Formula  Symmetry  System  Theory  Remark  Substitutional energy [eV]
monoclinic GaAl3N3P  Cm  Sn-on-Ga substitution, 1 in 4  DFT (r2SCAN)  doubtful  1.31
Y6MnAs2  P31m  Ga substituting for As, 1 in 6  DFT (r2SCAN)  doubtful  1.77
chalcopyrite MgSiAs2  I-42d  Lu substituting for Mg, 1 in 16  AM05  doubtful: it includes the strain energy of another functional's geometry  0.54
trigonal In5GaP3Sb3  P3m1  Sn-on-Sb substitution (site 1 of 3), 1 in 9  mBEEF  doubtful: it includes the strain energy of another functional's geometry  0.80
monoclinic Pb7S5Se2  C2/m  Bi-on-Pb substitution (site 1 of 4), 1 in 21  hybrid DFT (HSE06)  doubtful: it includes the strain energy of another functional's geometry  1.17
tetragonal ZrVGe  I4/mmm  Hf-on-vanadium substitution, 1 in 10  r2SCAN+SOC  doubtful: it includes the strain energy of another functional's geometry  0.10
tetragonal Cs2IrClBr5  I4mm  Sb-on-Ir substitution, 1 in 4  SevenNet-0 (machine-learned potential)  -  -1.20
Cd5Hg3S8  P3m1  I substituting for S (site 3 of 8), 1 in 24  PBEsol+D3(BJ)  doubtful: it includes the strain energy of another functional's geometry  0.65
orthorhombic Sr2Zn5Ge3  Cmm2  Al-on-Zn substitution (next to 1 Ge and 4 Zn), 1 in 15  TM  doubtful: it includes the strain energy of another functional's geometry  -0.03
hexagonal TiCoSi  P-62m  In-on-Ti substitution, 1 in 9  DFT-PBEsol  -  2.90
tetragonal SrLa2Bi9  P4/mmm  Ge-on-Bi substitution (site 2 of 4), 1 in 18  DFT-PBEsol  -  0.46
rhombohedral SrHfO3  R-3c  vanadium-on-Hf substitution, 1 in 6  MS-PBEl  doubtful: it includes the strain energy of another functional's geometry  3.50